DFT results

ZnInGaO4 (indium gallium zinc oxide) (R3m, rhombohedral), Sb-for-Zn substitution (Sb_Zn), ordered approximant, net defect charge +1 e, 1×10²⁶ defects/m³, e-ph scattering omitted by HSE06 (partly with r2SCAN force constants) + T-matrix and Boltzmann transport (remark: the same calculation in r2SCAN missed its lab check on dopants that give free carriers; the defect's scattering is probably a little low; the real, disordered material conducts heat much less well) → mean phonon-defect scattering rate (0.5 THz) 0.89 ns⁻¹, mean phonon-defect scattering rate (1 THz) 33 ns⁻¹, mean phonon-defect scattering rate (2 THz) 170 ns⁻¹